DFT results

SrCuSb (P63/mmc), Sn substituting for Sb, 1 in 8 / DFT (r2SCAN) / density of states N(E) averaged over approximately EF ± 0.4 eV: 0.157 states/eV per atom
SnPbSTe (R3m), Cl substituting for Te, 7.69% Cl / DFT (PBE) / lattice parameter a: 4.390 Å / c lattice constant: 21.55 Å / average bond length at the dopant site (6 nearest neighbors): 3.271 Å / relative change in volume per atom: -0.309 %
rock-salt ScN (001) surface (Fm3̄m), 13.4 Å thick / DFT (PBE) (remark: doubtful: it includes the strain energy of another functional's geometry) / surface energy: 1.16 J m⁻²
LaCu2Sn2 (P4/nmm), Sb substituting for Sn (5-fold site), 12.5% Sb / LAK / density of states N(E) averaged over approximately EF ± 0.4 eV: 0.289 states/eV per atom